cubic GeTe(111) deposited on cubic Mg2Sn(111)
functional: r²SCAN+rVV10 with HSE06 band edges
valence band offset of GeTe with respect to Mg2Sn: 0.15 eV
conduction band offset of GeTe with respect to Mg2Sn: 0.39 eV

triclinic In4Sn3O12(001) deposited on cubic Li2Se(111)
functional: r²SCAN+rVV10 with HSE06 band edges
valence band offset of In4Sn3O12 with respect to Li2Se: -2.43 eV
conduction band offset of In4Sn3O12 with respect to Li2Se: -3.33 eV

hexagonal BaAgSb(0001) deposited on cubic InP(111)B
functional: r²SCAN+rVV10 with HSE06 band edges
valence band offset of BaAgSb with respect to InP: 1.09 eV
conduction band offset of BaAgSb with respect to InP: 0.06 eV

orthorhombic AlInN2(100) [wurtzite (11-20)] deposited on sulvanite-type Cu3TaTe4(110)
functional: r²SCAN+rVV10 with HSE06 band edges
valence band offset of AlInN2 with respect to Cu3TaTe4: -1.11 eV
conduction band offset of AlInN2 with respect to Cu3TaTe4: -0.23 eV

I-42d ZnSnAs2(110) on P-4m2 AlGaAs2(100) [zincblende (110)]
functional: r²SCAN+rVV10 with HSE06 band edges
remark: not checked against measurements
valence band offset of ZnSnAs2 with respect to AlGaAs2: 0.38 eV
conduction band offset of ZnSnAs2 with respect to AlGaAs2: -0.73 eV

tetragonal ZnSiAs2(110) deposited on cubic GaP(110)
functional: r²SCAN+rVV10 with HSE06 band edges
remark: not checked against measurements
valence band offset of ZnSiAs2 with respect to GaP: 0.38 eV
conduction band offset of ZnSiAs2 with respect to GaP: -0.14 eV

cubic Si(110) deposited on cubic La2O3(110)
functional: r²SCAN+rVV10 with HSE06 band edges
valence band offset of Si with respect to La2O3: 2.80 eV
conduction band offset of Si with respect to La2O3: -0.99 eV
lab value: the interface of Si with La2O3: valence band offset 3 eV (in size, film, XPS), conduction band offset 2.3 eV (in size, film, XPS)

cubic ZrO2(111) deposited on hexagonal MoTe2(0001)
functional: r²SCAN+rVV10 with HSE06 band edges
valence band offset of ZrO2 with respect to MoTe2: -2.38 eV
conduction band offset of ZrO2 with respect to MoTe2: 1.41 eV

tetragonal MgSiAs2(001) deposited on rock-salt NdN(100)
functional: r²SCAN+rVV10 with HSE06 band edges
remark: 4f levels left out
valence band offset of MgSiAs2 with respect to NdN: 0.25 eV
conduction band offset of MgSiAs2 with respect to NdN: 1.51 eV

orthorhombic Gd3NbO7(010) deposited on HfO2(010) (Pbca)
functional: r²SCAN+rVV10 with HSE06 band edges
remark: 4f levels left out
valence band offset of Gd3NbO7 with respect to HfO2: 2.34 eV
conduction band offset of Gd3NbO7 with respect to HfO2: 0.59 eV

rhombohedral ZrCl2(0001) deposited on monoclinic NdS2(100)
functional: r²SCAN+rVV10 with HSE06 band edges
remark: 4f levels left out
valence band offset of ZrCl2 with respect to NdS2: 1.06 eV
conduction band offset of ZrCl2 with respect to NdS2: 1.41 eV

cubic BaZrO3(100) deposited on tetragonal SnO(001)
functional: r²SCAN+rVV10 with HSE06 band edges
valence band offset of BaZrO3 with respect to SnO: -2.24 eV
conduction band offset of BaZrO3 with respect to SnO: 2.20 eV

tetragonal AgAuF4(110) deposited on cubic AlP(110)
functional: r²SCAN+rVV10 with HSE06 band edges
valence band offset of AgAuF4 with respect to AlP: -0.46 eV
conduction band offset of AgAuF4 with respect to AlP: -0.43 eV

zinc-blende BeTe(111)B deposited on InSe(0001) (P-6m2)
functional: r²SCAN+rVV10 with HSE06 band edges
valence band offset of BeTe with respect to InSe: 1.02 eV
conduction band offset of BeTe with respect to InSe: 2.30 eV

orthorhombic ScAlN2(100) [wurtzite (11-20)] deposited on rocksaline MgMoN2(0001)
functional: r²SCAN+rVV10 with HSE06 band edges
valence band offset of ScAlN2 with respect to MgMoN2: -1.67 eV
conduction band offset of ScAlN2 with respect to MgMoN2: 1.26 eV

R-3m RbHoSe2(10-14) on F-43m GaSb(110)
functional: r²SCAN+rVV10 with HSE06 band edges
remark: 4f levels left out
valence band offset of RbHoSe2 with respect to GaSb: -1.46 eV
conduction band offset of RbHoSe2 with respect to GaSb: 0.49 eV

X1-La2SiO5(010) deposited on orthorhombic BaZnF4(010)
functional: r²SCAN+rVV10 with HSE06 band edges
valence band offset of La2SiO5 with respect to BaZnF4: 2.02 eV
conduction band offset of La2SiO5 with respect to BaZnF4: 1.10 eV

hexagonal CdSe(11-20) deposited on scheelite-type SrZnF4(112)
functional: r²SCAN+rVV10 with HSE06 band edges
valence band offset of CdSe with respect to SrZnF4: 3.43 eV
conduction band offset of CdSe with respect to SrZnF4: -2.76 eV

M'-GdTaO4(001) deposited on orthorhombic BaTiO3(010)
functional: r²SCAN+rVV10 with HSE06 band edges
remark: 4f levels left out
valence band offset of GdTaO4 with respect to BaTiO3: -0.72 eV
conduction band offset of GdTaO4 with respect to BaTiO3: 1.37 eV

cubic SiGe(110) deposited on SiO2(100) (P41212)
functional: r²SCAN+rVV10 with HSE06 band edges
valence band offset of SiGe with respect to SiO2: 3.84 eV
conduction band offset of SiGe with respect to SiO2: -2.71 eV

I-42d AgGaTe2(110) on R-3m CuAlO2(01-12)
functional: r²SCAN+rVV10 with HSE06 band edges
valence band offset of AgGaTe2 with respect to CuAlO2: 1.32 eV
conduction band offset of AgGaTe2 with respect to CuAlO2: -1.12 eV

P-3m1 Ge2Sb2Te5(0001) on I4/mmm Ba4Sb2O(001)
functional: r²SCAN+rVV10 with HSE06 band edges
valence band offset of Ge2Sb2Te5 with respect to Ba4Sb2O: -0.59 eV
conduction band offset of Ge2Sb2Te5 with respect to Ba4Sb2O: -1.22 eV

R-3m SnSb2Te4(0001) on R-3 NiTiO3(0001)
functional: r²SCAN+rVV10 with HSE06 band edges
valence band offset of SnSb2Te4 with respect to NiTiO3: 1.30 eV
conduction band offset of SnSb2Te4 with respect to NiTiO3: -2.65 eV

R-3 MnTiO3(01-12) on Cm AlGa3N4(010) [wurtzite (11-20)]
functional: r²SCAN+rVV10 with HSE06 band edges
valence band offset of MnTiO3 with respect to AlGa3N4: 0.26 eV
conduction band offset of MnTiO3 with respect to AlGa3N4: -0.12 eV

chalcopyrite AgGaTe2(110) deposited on zinc-blende AlSb(110)
functional: HSE06
remark: not checked against measurements
valence band offset of AgGaTe2 with respect to AlSb: -0.21 eV
conduction band offset of AgGaTe2 with respect to AlSb: -0.69 eV

cubic PbSe(100) deposited on cubic CoO(100)
functional: r²SCAN+rVV10 with HSE06 band edges
valence band offset of PbSe with respect to CoO: 0.59 eV

R-3m Bi2Te2Se(0001) on Pm-3m LaAlO3(110)
functional: r²SCAN+rVV10 with HSE06 band edges
valence band offset of Bi2Te2Se with respect to LaAlO3: 2.02 eV

I-42d ZnSnP2(100) on P-4m2 AlGaAs2(001) [zincblende (100)], fit 2
functional: r²SCAN+rVV10 with dielectric-dependent hybrid r²SCAN band edges
remark: not checked against measurements
valence band offset of ZnSnP2 with respect to AlGaAs2: 0.00 eV
conduction band offset of ZnSnP2 with respect to AlGaAs2: -0.08 eV

orthorhombic Ba2ZnAs2(010) deposited on tetragonal Zr3GeO8(101)
functional: r²SCAN+rVV10 with HSE06 band edges
valence band offset of Ba2ZnAs2 with respect to Zr3GeO8: 3.64 eV
conduction band offset of Ba2ZnAs2 with respect to Zr3GeO8: -0.96 eV

monoclinic Rb2PaF7(001) deposited on M'-GdTaO4(11-1)
functional: r²SCAN+rVV10 with HSE06 band edges
remark: 4f levels left out
valence band offset of Rb2PaF7 with respect to GdTaO4: -2.26 eV
conduction band offset of Rb2PaF7 with respect to GdTaO4: -1.94 eV

I-42d CuGaSe2(103) on I-42d AgAlS2(103)
functional: r²SCAN+rVV10 with dielectric-dependent hybrid r²SCAN band edges
remark: not checked against measurements
valence band offset of CuGaSe2 with respect to AgAlS2: 1.57 eV
conduction band offset of CuGaSe2 with respect to AgAlS2: -0.92 eV

I-42m Ag2ZnSnS4(103) on P4/nbm BaAl2Te4(100)
functional: r²SCAN+rVV10 with HSE06 band edges
valence band offset of Ag2ZnSnS4 with respect to BaAl2Te4: 0.38 eV
conduction band offset of Ag2ZnSnS4 with respect to BaAl2Te4: -0.30 eV